When a surface Ir atom (bonded to 9 Ir, and to Ge of the adsorbate; 0.1 Å above the adsorbate-free surface's top heavy atom) beside reacted GeCl4 (split into Cl3Ge (on Ir) and Cl (on Ir)) on adsorbate-free Ir(111) (coverage = 0.98/nm2) is calculated with PBEsol ΔSCF on r2SCAN+rVV10 geometries (remark: its lab check passed, but had no case like this; other products may be lower), the Ir 4f7/2 binding energy (referenced to the Fermi level, calibrated to one measured line) is 60.62 eV and the ΔEB(Ir 4f7/2) relative to the substrate line is -0.19 eV.